Simulation summary

O absorbed interstitially just under the Si-terminated PtSi(011) surface, b<a<c axes, O at 1.3 atoms per nm², lowest-energy site in the 2.37–4.73 Å depth range by BEEF-vdW on rescaled rev-vdW-DF2 geometries (remark: the same calculation in rev-vdW-DF2 missed its lab check on pure metals) → absorption energy (O taken from gaseous H2O minus H2, negative if exothermic) 1.75 eV
Nb(110) with subsurface interstitial F, F: 1.6 at./nm², strongest-binding site ≤ 2.15 Å deep by BEEF-vdW on rescaled rev-vdW-DF2 geometries (remark: the same calculation in rev-vdW-DF2 missed its lab check on pure metals) → absorption energy (F taken from gaseous HF minus ½ H2, negative if exothermic) 1.79 eV, energy relative to F on the surface 3.79 eV